crystal; case; functional; remark; surface-normal component of the infrared intensity per cell [km/mol]
amorphous SiO2 surface with 4.1 OH groups per nm²; "band of the rock of CH2 bonded to C and N (mixed with the rock of CH3 bonded to C; one mode per cell) at the reacting site after the step O-H* + (O)2Hf(NEtMe)2* → (O)3Hf(NEtMe)* + HNEtMe (earlier: Hf(NEtMe)4 binds at O-H and loses NEtMe as HNEtMe, then the grafted group loses NEtMe as HNEtMe to another O-H), simulation cell of 1.5 nm²"; r2SCAN+rVV10; "not checked against measurements; one small patch, and a learned potential made the glass; the product may have lower forms"; 5.2